{"formula": "P21/m V2O5(001)/Cmcm Al2TiO5(010) junction", "xc": "r²SCAN+rVV10", "W_sep [J/m^2]": 0.247, "shortest interfacial contact distance [Å]": 2.05, "interface dipole [eV]": -0.681}